{"formula": "LiCuPaS3", "sg": "P21/m", "xc": "r2SCAN meta-GGA", "V/N [A^3/atom]": 19.0}
{"formula": "Y4ZrSb5", "sg": "I4/mmm", "xc": "r²SCAN+rVV10", "real dielectric function ε1(633 nm)": 7.8, "dielectric loss factor ε″ at 633 nm wavelength": 11}